Calculated properties

Task: estimate the HSE06 result for Sr5GeAs2 in Pnma.
Answer: calculated lowest direct bandgap 0.75 eV and ρ 4.14 g/cm^3

Q: What does HSE06 give for CsCl-type rubidium fluoride?
A: The calculated lowest direct bandgap is 8.40 eV.
In the lab, RbF (rock salt, Fm-3m) shows a band gap of 10.3 eV (mostly low-temperature values).

Q: What does r²SCAN+rVV10 give for Ta2SbO7 in P2_1, #4?
A: The calculated lowest direct bandgap is 2.98 eV.

Task: estimate the r²SCAN result for Mg2Al2O5 in Amm2, #38.
Answer: calculated lowest direct bandgap 5.61 eV

Q: What does r²SCAN give for MgAl3GeN5 in Pc, #7?
A: The calculated lowest direct bandgap is 4.15 eV.

Q: What does r²SCAN give for CsClO4 in Pnma (no spin)?
A: The calculated lowest direct bandgap is 6.60 eV.

Q: What does r²SCAN+rVV10 give for Fe2HfSe4 in C2/m, #12?
A: The calculated lowest direct bandgap is 0.07 eV.

Q: What does r²SCAN+rVV10 give for Cu2Hg2SnO5 in C2/c, #15?
A: The calculated lowest direct bandgap is 1.03 eV.

Q: What does HSE06 give for Co2MnO5(OH) in Cm, #8?
A: The calculated lowest direct bandgap is 0.99 eV.

Task: estimate the HSE06 result for Li3CaCuTe3 in I-4m2, #119.
Answer: calculated lowest direct bandgap 2.47 eV

Task: estimate the r²SCAN+U result for Mg4Ni2MnO8 in Pmmn, #59.
Answer: calculated lowest direct bandgap 2.74 eV

Q: What does r²SCAN give for Mg2AlNbO6 in Pna2_1, #33?
A: The calculated lowest direct bandgap is 4.32 eV.